Calculated properties

formula, symmetry, system, theory, calculated energy band gap [eV]
Mo2SSe2Te, "P3m1, trigonal", +1% equibiaxial strain in (0001), GW (G0W0 from HSE06), 0.88